{"compound": "Pt5Ni4", "system": "(001) film, about 8 Å thick ({210} on the underlying cubic axes), with Ir for the outermost Ni", "method": "DFT (LDA)", "electronic density of states near the Fermi level (within about 0.2 eV) [states/eV per atom]": 1.681, "near-EF spin polarization [%]": -15.45, "highest spin moment of any atom [μB]": 0.571}
{"compound": "Rh4PtGa5", "space_group": "P4/mmm, No. 123", "system": "(110) facet, 6.2-Å-thick slab", "method": "DFT-PBEsol", "surface energy σ [J/m²]": 1.54}
{"compound": "Ca3MoO6", "space_group": "R-3", "system": "Ta substituting for Mo (site 2 of 2), 1 in 4", "method": "DFT-HSE06", "substitutional energy [eV]": -1.06}
{"compound": "Y2IrIn", "space_group": "P4/mmm, No. 123", "system": "Cd_In defect, substitution level 1/8", "method": "DFT-PBEsol", "substitutional energy [eV]": 0.31}
{"compound": "NaLiZnO2", "space_group": "C2/m, No. 12", "system": "(100) facet, 15.8-Å-thick slab", "method": "SCAN+rVV10", "valence band maximum below the vacuum level [eV]": 4.20}
{"compound": "Ca3Au2Zn9", "space_group": "C2/m, No. 12", "system": "Au_i^{×} defect, 28-site supercell", "method": "r²SCAN+SOC", "electronic density of states near the Fermi level (within about 0.4 eV) [states/eV per atom]": 0.330}
{"compound": "Zr6NO", "space_group": "R-3, No. 148", "system": "S_N defect, substitution level 1/4", "method": "DFT (LDA)", "electronic density of states near the Fermi level (within about 0.4 eV) [states/eV per atom]": 0.683}
{"compound": "Chevrel-phase Mo3Te4", "system": "Ta_Mo defect, substitution level 1/12", "method": "DFT-r2SCAN", "substitutional energy [eV]": 0.06}